* monoclinic calcium ferrate(IV): HSE06 electron mass in the lightest direction 0.44 m_e, electron mass in the heaviest direction 0.59 m_e, electron density of states mass 1.1 m_e, effective density of conduction states at 300 K 2.8e+19 per cm³
* rhombohedral Bi2Se2S [R3m]: HSE06 with spin–orbit coupling electron mass in the lightest direction 0.13 m_e, electron mass in the heaviest direction 0.66 m_e, electron density of states mass 0.21 m_e, effective density of conduction states at 300 K 2.4e+18 per cm³, hole mass 0.46 m_e, hole mass in the lightest direction 0.37 m_e